DFT results

A surface Cu atom (bonded to 9 Cu, and to I and Zr of the adsorbate; 0.1 Å above the adsorbate-free surface's top heavy atom; one of 2 alike) beside intact adsorbed ZrI4 on Cu(111) (clean surface) (coverage = 1.14/nm2) was studied in PBEsol ΔSCF on r2SCAN+rVV10 geometries (remark: its lab check passed, but had no case like this), where its core-level Cu 2p3/2 binding energy (from the Fermi level, calibrated to one measured line) equals 932.75 eV and its core-level Cu 2p3/2 binding-energy shift (relative to the substrate's own line) equals -0.06 eV.